DFT results

[DFT (PBE)] AlCu₂Mg (Fm3̄m, #225): magnetization M = 0.00 μ_B/atom